Computed values

r2SCAN+rVV10 run on Ni3P(110)/Cu2SnS3(010) interface finished: shortest interatomic distance across the interface = 2.18 Å, interface dipole barrier = -0.114 eV
r2SCAN+rVV10 run on CdSnAs2(100)/ZnGa2O4(100) interface finished: shortest interatomic distance across the interface = 2.15 Å, interface dipole barrier = -0.960 eV
r2SCAN+rVV10 run on LaRh(010)/cubic LaAlO3(110) interface finished: shortest interatomic distance across the interface = 2.38 Å, interface dipole barrier = -0.556 eV
r2SCAN+rVV10 run on Pm-3m CsBr(110) on I-42d SiO2(101), fit 3 finished: shortest interatomic distance across the interface = 2.22 Å
r2SCAN+rVV10 run on Be(0001)/InVO4(011) interface finished: shortest interatomic distance across the interface = 1.55 Å, interface dipole barrier = 0.404 eV
r2SCAN+rVV10 run on TaS2(0001)/WS2(0001) interface finished: shortest interatomic distance across the interface = 3.48 Å, interface dipole barrier = 0.694 eV
r2SCAN+rVV10 run on Fm-3m Au(100) on I4/mmm Ca4Sb2O(001) finished: shortest interatomic distance across the interface = 2.72 Å, interface dipole barrier = 2.06 eV
r2SCAN+rVV10 run on Mg(0001)/trigonal Si3N4(10-10) interface finished: shortest interatomic distance across the interface = 2.03 Å, interface dipole barrier = -2.21 eV
r2SCAN+rVV10 run on LaOF(100)/trigonal SiO2(01-11) interface finished: shortest interatomic distance across the interface = 1.58 Å
r2SCAN+rVV10 run on NiB(010)/Ba5Nb4O15(0001) interface finished: shortest interatomic distance across the interface = 2.86 Å, interface dipole barrier = 1.34 eV
r2SCAN+rVV10 run on R-3m NaErS2(10-14) on Fd-3m Ge(100) finished: shortest interatomic distance across the interface = 2.44 Å, interface dipole barrier = -1.43 eV
r2SCAN+rVV10 run on Fm-3m TiN(100) on I-42d ZnGeP2(110) finished: shortest interatomic distance across the interface = 2.62 Å, interface dipole barrier = -2.40 eV
r2SCAN+rVV10 run on Pm-3m ScPt(110) on Fm-3m CaO(100) finished: shortest interatomic distance across the interface = 2.19 Å, interface dipole barrier = 2.45 eV
r2SCAN+rVV10 run on HoS(100)/GaAs(110) interface finished: shortest interatomic distance across the interface = 2.87 Å, interface dipole barrier = -2.38 eV
r2SCAN+rVV10 run on ZrMo2(100)/Cu3VS4(100) interface finished: shortest interatomic distance across the interface = 2.41 Å, interface dipole barrier = -1.54 eV
r2SCAN+rVV10 run on CoSi2(111)/BaO(100) interface finished: shortest interatomic distance across the interface = 1.64 Å, interface dipole barrier = 2.76 eV